Calculated properties

Within PBE+D3(BJ), a freestanding sheet of InS (untwisted bilayer, S facing a hollow of the other layer) is found to have a computed lowest direct bandgap of 1.450 eV.

A sheet of InSe (two layers, turned 180°, Se over Se) was studied in HSEsol, where its computed lowest direct bandgap equals 1.958 eV.

A freestanding sheet of PbI₂ was studied in HSE03, where its computed lowest direct bandgap equals 3.478 eV.

A freestanding sheet of GeSb₂S₄ was studied in LDA (remark: doubtful: the gap is so narrow that the bands may be crossed or inverted), where its computed lowest direct bandgap equals 0.411 eV.

A sheet of Sc2SeTe2 (two layers, turned 180°, Te over Se) was studied in HSE03, where its computed lowest direct bandgap equals 1.671 eV.

Within PBEsol+D3, a freestanding sheet of SnSSe (parallel bilayer, Se-on-S stacking) is found to have a computed lowest direct bandgap of 1.060 eV.

A freestanding sheet of MoSe₂ (parallel-stacked bilayer, Se on top of Se) was studied in HSE06@PBE, where its computed lowest direct bandgap equals 2.143 eV.

Within SCAN, a freestanding sheet of GeC (bilayer, one layer rotated by 180°, C at the hollow site) is found to have a computed lowest direct bandgap of 1.294 eV.